First-principles data

| Crystal | Symmetry | Functional | Result |
|---|---|---|---|
| C₇H₁₆N₂O₉ | No. 18 | r2SCAN+rVV10 shifted to the HSE06 gap | long-wavelength limit of the optical refractive index n∞ 1.55; high-frequency dielectric constant ε∞ 2.41; index of refraction n for 589 nm light 1.57; long-wavelength birefringence 0.186; birefringence at 589 nm 0.198; νd 60 |
| Bi₂ZnK₂Cs₂ | No. 166 | r2SCAN shifted to the HSE06 gap + spin-orbit coupling | long-wavelength limit of the optical refractive index n∞ 2.54; high-frequency dielectric constant ε∞ 6.46; index of refraction n for 589 nm light 3.13; long-wavelength birefringence 0.568; birefringence at 589 nm 1.018; energy at which direct absorption first reaches 1 per micrometre 1.41 eV |